{"compound": "Cmcm KCuO2(010) on Pm-3m BaSnO3(100)", "method": "r2SCAN+rVV10", "work of separation [J/m²]": 0.962, "shortest distance across [Å]": 2.22, "interface dipole [eV]": -3.37}
{"compound": "Cmcm LaRh(010) on P63/mmc AlTi4N3(0001)", "method": "r2SCAN+rVV10", "work of separation [J/m²]": 2.77, "shortest distance across [Å]": 2.47, "contact potential [eV]": -2.07}